Simulation summary

According to r2SCAN+rVV10, orthorhombic Ag2HgSeBr2 (space group Cmc21, no. 36) has an electron effective mass along the c axis of 0.26 m_e, an electron effective mass along b of 0.26 m_e and a me*[100] of 0.38 m_e.
According to r2SCAN+rVV10, BiPaS4 (space group C2/m) has an electron effective mass along the c axis of 1.6 m_e, an electron effective mass along b of 2.1 m_e and a me* (⊥ bc) of 25 m_e.
At the r2SCAN level, tetragonal lanthanum niobate (LaNbO4) (space group I41/amd, no. 141) shows an electron effective mass in the ab plane of 1.3 m_e and an electron effective mass along the c axis of 0.96 m_e.
At the r2SCAN level, monoclinic potassium gallium sulfate (KGa(SO4)2) (space group C2/m, no. 12) shows an electron effective mass along b of 0.44 m_e, a me* at 14° from a of 0.89 m_e and an electron effective mass at 14° from the normal to the ab plane of 1.1 m_e.
According to r2SCAN, Li2BaSe2 (space group I4/mmm) has an electron effective mass in the ab plane of 0.39 m_e.
At the r2SCAN+rVV10 level, C21H48N3NaZn (space group P1) shows an electron effective mass me* at 9° to [11−1] of 1.7 m_e, an electron effective mass me* at 14° to [1−10] of 2.9 m_e and an electron effective mass me* at 15° to [101] of 3.1 m_e.
According to r2SCAN+rVV10, orthorhombic PbEr2Se4 (lead erbium selenide) (space group Pnma, no. 62) has an electron effective mass along b of 0.88 m_e, an electron effective mass along the c axis of 1.6 m_e and a me*[100] of 1.9 m_e.
At the r2SCAN level, K2Pt(H2O2)(CN)4 (space group C2/c) shows an electron effective mass along the c axis of 0.19 m_e, an electron effective mass along b of 6.5 m_e and a me* (⊥ bc) of 7.5 m_e.
According to r2SCAN, triclinic BaCaLaSbO6 (space group P-1, no. 2) has an electron effective mass me* at 5° to [1−10] of 0.62 m_e, an electron effective mass at 5° from the normal to the ab plane of 0.75 m_e and a conduction-band effective mass along the [110] axis of 0.79 m_e.
At the r2SCAN level, tetragonal Th2N2Te (space group I4/mmm, no. 139) shows an electron effective mass in the ab plane of 0.71 m_e and an electron effective mass along the c axis of 1.1 m_e.
According to r2SCAN+U, monoclinic ZnNiAlO4 (zinc nickel aluminum oxide) (space group C2/c, no. 15) has a me* at 4° from a of 1.0 m_e, an electron effective mass along b of 1.1 m_e and an electron effective mass at 4° from the normal to the ab plane of 1.2 m_e.
According to r2SCAN, tetragonal Li2MgHfO4 (lithium magnesium hafnium oxide) (space group I-4m2, no. 119) has an electron effective mass in the ab plane of 0.42 m_e and an electron effective mass along the c axis of 10 m_e.